DFT-PBEsol gives CdGa [P-6m2] (remark: doubtful) a Fermi velocity averaged over the Fermi surface of 11.57 10⁵ m/s.